Simulation summary

With RPA@r²SCAN, we obtain for Cu5Si [C2/m, monoclinic] an E_form of -0.03 eV/atom.
With rVV10, we obtain for UO2Cl2 [R-3m, rhombohedral] an E_form of -2.52 eV/atom. Experimentally, UO2Cl2 (Pnma) has a formation enthalpy of -1243.6 kJ/mol (single crystal, 298.15 K, solution calorimetry).